Simulation summary

[r²SCAN+rVV10] clean (10-10)-oriented AlN surface, surface Al atom (bonded to 3 N, and to C of the adsorbate; 0.1 Å above the adsorbate-free surface's top heavy atom) beside reacted AlEt3 (split into C4H10Al (on Al and N) and C2H5 (on Al)), coverage 1.08 per nm² (remark: other products may be lower): Al-N bond length (min) = 1.88 Å, largest bonded Al–N distance = 1.93 Å, aluminum–carbon bond distance to the adsorbate = 2.02 Å